Computed values

[r2SCAN] Ba2SnSiS6 in C2 (remark: doubtful: the cell and its end members may not have kept one structure): energy of mixing from BaSiS3 and BaSnS3 in the C2/m structure = 19.80 meV/atom